Computed values

Task: estimate the HSE06-D3(BJ)//r²SCAN+rVV10 result for the etch step (*O)2GeF2 + HF(g) + H2O(g) → (*O)GeF3 + *OH + H2O(g) (HF breaking the Ge-O back bond, with H2O as the proton's relay; once the site has reacted with 1 HF; Ge in place of the reacting Si atom) on OH-terminated SiO$_2$(101) (α-cristobalite, single silanols, 4.9 OH nm⁻²) (1.63 nm² supercell) (remark: r2SCAN+rVV10 missed its lab check on barriers; the saddle may be that of another motion).
Answer: intrinsic activation barrier (referenced to the adsorbed reactants) 0.97 eV, relative TS energy (separated reactants = 0) -0.46 eV, activation barrier in the backward direction from an intermediate 0.51 eV and effective barrier (largest energy rise from an earlier to a later state along the pathway, including desorption) 1.20 eV